Computed values

| Crystal | System | Method | Remark | Lowest segregation energy, referenced to a substitutional site in bulk CoSi₂ (negative values favour segregation) [eV] |
|---|---|---|---|---|
| substitutional Mn on Si sites at the Σ11 (113)[11̄0] symmetric tilt grain boundary of fluorite-type CoSi₂ | one solute atom per 0.94 nm² | r²SCAN | not checked against measurements | -0.69 |
| B_Si at the CoSi₂(111) (Si-terminated)/TaN(0001) (WC-type, N-terminated) coincidence interface | one solute atom per 0.86 nm², matched at 7:12 surface cells, rotated by 10.9°, TaN strained by -2.2% and -2.2% | r²SCAN | not checked against measurements; an idealized interface, with no sites tried inside the TaN; a lower structure may exist; the clean interface may be only metastable; the solute relaxes over 1 Å off that site | -1.17 |